At the r2SCAN+rVV10 level, a top Ga atom (originally bonded to 3 F and 2 O) carrying 2 N2H4 on fluorinated β-Ga2O3 (010) surface with an F coverage of 11.6 nm⁻² (cell area 1.37 nm²) (remark: a state may be metastable; the surface is metastable, as it has a lower form) shows an atoms-in-molecules (AIM) Bader charge of Ga of 2.01 e, a total Bader charge of the ligands of 0.41 e, a Δz(Ga), outward positive of 0.20 angstrom, a shortest surface bond of the Ga atom of 1.82 angstrom and a number of bonds anchoring the gallium atom to the surface that remain of 4.